According to r²SCAN, a (100) slab of MnFeAl (No. 129) (5.6 Å film) has a net magnetic moment of 2.14 μB per atom.
At the LDA level, Cu2HgSiSSe3 (Cm) shows a calculated band gap of 0.25 eV.
At the PET-OMat-S (machine-learned potential) level, a V(In)[0] center (site 1 of 3) in SrPd6In6 (No. 12) (26-atom cell, from the pure elements) shows a formation energy of 0.23 eV.
According to PBEsol, a S(Br) center (6-fold site) in CsLi2BaBr5 (No. 123) (1 in 20) has a net spin moment of the cell of 1 μB and a largest spin moment on one atom of 0.581 μB.
At the PET-OMAD-S (machine-learned potential) level, Be2Hg8Se6Te3S (C2) shows a volume of 27.4 Å³ per atom.
At the HISS level, a (100) slab of triiron aluminide (No. 139) (6.0 Å film) (remark: doubtful: the run may have ended in a false, metastable or unconverged electronic or spin state) shows a net magnetic moment of 2.11 μB per atom.
According to PBEsol, a (010) slab of Zr2Mo3Ge4 (No. 14) (10.2 Å film) has a surface energy of 2.05 J/m².
At the r2SCAN+rVV10 level, the (10-10) surface of Sc2Co3Ga (P63/mmc) (12.9 Å film) shows a calculated band gap of 0.00 eV.
According to LDA, In5GaP2Sb4 (P1) has a density of states within about 0.4 eV of the Fermi level of 0.074 states/eV per atom.
According to r²SCAN, an Ag(Zn) center in Rh2ZnSn4 (No. 166) (1 in 4) has a lattice constant a of 4.328 Å, a lattice constant c of 27.11 Å, a mean distance from the doped site to its 2 nearest neighbours of 2.800 Å and a change in volume per atom of 0.661 %.
According to HSE06, the (110) surface of Co3Ga2Al (P4/mmm) (8.0 Å film) has a calculated band gap of 0.00 eV.
At the r²SCAN level, a Te(Mn)[0] center in RbCuMnTe2 (No. 44) (30-atom cell, from the pure elements) shows a formation energy of 3.13 eV.